DFT results

Within ωB97X-D3(BJ), the reactant complex of the gas-phase reaction Si(CH3)3(N(CH3)2) + SiH3OH → Si(CH3)3(OSiH3) + HN(CH3)2 (singlet; second reactant: a molecular model of a lone silanol, in its smallest model; surface modeled: silica) is found to have a Si-N distance (bond that the reaction breaks) of 1.76 Å, a Si-N Mayer bond order (bond that the reaction breaks) of 0.93, a H-O distance (bond that the reaction breaks) of 0.99 Å, a H-O Mayer bond order (bond that the reaction breaks) of 0.87, a Si-O distance (bond that the reaction forms) of 3.69 Å and a Si-O Mayer bond order (bond that the reaction forms) of 0.00.

Nitrogen replacing phosphorus at the intrinsic stacking fault on the (111) plane in InP (space group No. 216) (charge state 0) was studied in PBEsol on rescaled r²SCAN geometries (VASP) (remark: not checked against measurements), where its segregation energy (on the site nearest the fault plane, negative if bound) equals -0.001 eV and its segregation energy (on the lowest site near the fault, negative if bound) equals -0.009 eV.

Within transition-state theory with Eckart tunneling on ωB97M-V//ωB97X-D3(BJ), gas-phase ligand exchange between CrO2Cl2 and AlH3 to form CrH(O)2Cl and AlH2Cl (remark: not checked against measurements; overstated, as the saddle lies below the reactants; the pair may be trapped as a complex) is found to have a log10 of the rate constant in cm³ molecule⁻¹ s⁻¹ (100 °C, high-pressure limit) of -11.4, a log10 of the rate constant in cm³ molecule⁻¹ s⁻¹ (200 °C, high-pressure limit) of -11.7, a log10 of the rate constant in cm³ molecule⁻¹ s⁻¹ (300 °C, high-pressure limit) of -11.9 and a log10 of the rate constant in cm³ molecule⁻¹ s⁻¹ (400 °C, high-pressure limit) of -12.0.

the gas-phase reaction WH2Cp2 → WH2Cp + Cp was studied in a collision-limit estimate on r²SCAN-D4//PBE0-D3(BJ) with Lindemann falloff (remark: not checked against measurements; a ground state's spin is unsure; the products need a change of spin), where its log10 of an upper bound on the rate constant in s⁻¹ (300 °C, in 100 Pa of N2) equals -24.0.

Al0.67Sc0.33N in the NaCl (B1) structure containing 2.08% magnesium and 2.08% hafnium on the metal sites (fully relaxed, single Al30Sc16HfMgN48 SQS) was studied in DFT-LDA (remark: not checked against measurements), where its lattice constant a equals 4.194 Å.

An O atom (bonded to 2 In and 2 Ga at 1.87 to 2.28 Å) in a-InGaZnO4 model prepared by cooling at 270 K/ps (quenched, defect-free, sample ID 7) was studied in LAK on r²SCAN geometries (remark: such values missed their lab check; a learned potential made the glass), where its quadrupole coupling C_Q of ¹⁷O equals 2.99 MHz.

CH3NC(CH3)O adsorbed on the Rh(111) surface was studied in rev-vdW-DF2 (remark: this method missed its lab check), where its formation energy (against CH4(g), NH3(g), H2O(g) and H2(g)) equals 2.14 eV.

Within PBEsol ΔSCF on r²SCAN+rVV10 geometries, hydroxylated MgO(111) (13.1 bridging OH/nm²) (remark: its calibration, in a metal, may not carry over) is found to have a core-level Mg 2p3/2 binding energy (interior line, about 3 Å deep, from the vacuum level, calibrated to one measured line) of 51.35 eV.

bilayer SnS2 with parallel AbC AbC stacking (site order: bottom to top, uppercase = anion) was studied in rev-vdW-DF2 (remark: not checked against measurements), where its interlayer shear mode of rigid layers equals 21.4 cm-1 and its interlayer breathing mode of rigid layers equals 31.9 cm-1.

Within HISS, a Si dangling bond (backed by two Si and one Ge) near the interface of HfO2/SiO2 on Si0.5Ge0.5(001) strained to Si (0.6 Å into the Si0.5Ge0.5 from interface 4, the lower (001) face of Si0.5Ge0.5 against SiO2) (remark: one site in one model; shallow levels aren't counted) is found to have a stable charge with the Fermi level at the VBM of Si0.5Ge0.5 of 0.00 e and a stable charge with the Fermi level at the CBM of Si0.5Ge0.5 of -1 e.

*Ti(NH)F4 + *H → *Ti(NH)F3 + *HF on the mixed N/Ti-terminated TiN(100) surface was studied in RPBE//rev-vdW-DF2 (remark: a reactant or product has no intact minimum), where its activation barrier from the separately adsorbed reactants equals 1.21 eV.

Within HSE06-D3(BJ)//r²SCAN+rVV10, the reaction N-H* + WOCl4 → N-WOCl3* + HCl on amorphous Si3N4 with 4.3 NH2 and 4.3 NH per nm² (1.16 nm² cell) (remark: r2SCAN+rVV10 missed its lab check on barriers; its edge-sharing tetrahedra may be unusually reactive; one patch of a glass that a learned potential made; the saddle may be that of another motion; the slab has a lower form) is found to have a transition-state energy (relative to the separated reactants) of -0.93 eV.

the gas-phase reaction AlMe3(CO) → AlMe3 + CO was studied in r²SCAN-D4//PBE0-D3(BJ) (remark: this method missed its lab check), where its bond dissociation enthalpy at 298 K equals 39.7 kJ/mol.

an O vacancy near the o-Hf0.5Zr0.5O2(100)/a-Al2O3 interface (0.7 Å into the amorphous Al2O3 from interface 1, total charge +2, reaction: H in the O vacancy + H on a nearby anion → the vacancy + H2) was studied in r²SCAN + transition-state theory with a kT/h prefactor (remark: one path at one site in one model; not checked against measurements), where its log10 of the zero-point-corrected reverse rate per second (at 125 °C) equals 10.7 and its log10 of the zero-point-corrected reverse rate per second (at 400 °C) equals 11.9.

Within HSE06 + Boltzmann transport with a constant mean free path, La3V2N6 (space group No. 139) (structure optimized with r2SCAN) (remark: the same calculation in r2SCAN missed its lab check; so anisotropic that a polycrystal's value can lie far from the mean; numerically unsure, as it hardly conducts in one direction) is found to have an ordinary weak-field Hall coefficient at 295 K (negative if electron-like) (field along a) of -6.59 ×10⁻¹⁰ m³/C, an ordinary weak-field Hall coefficient at 295 K (negative if electron-like) (field along c) of -9.67 ×10⁻¹⁰ m³/C and an ordinary weak-field Hall coefficient at 295 K (negative if electron-like) (averaged over directions) of -7.61 ×10⁻¹⁰ m³/C.

an O vacancy near the interface of amorphous SiO2 on amorphous InGaZnO4 (3.1 Å into the amorphous InGaZnO4 from interface 2, at a site bonded to 1 Ga + 1 In + 1 Zn) was studied in HSE (remark: one site in one model; a metastable level; the glass itself may hold the carrier; not converged with the cell's size; a lower structure may be missing; this method missed its lab check), where its transition level above valence band of amorphous InGaZnO4 (+2/+1) equals 2.44 eV, its transition level below conduction band of amorphous InGaZnO4 (+2/+1) equals 0.18 eV, its transition level above valence band of amorphous SiO2 (+2/+1) equals 3.61 eV and its transition level below conduction band of amorphous SiO2 (+2/+1) equals 3.86 eV.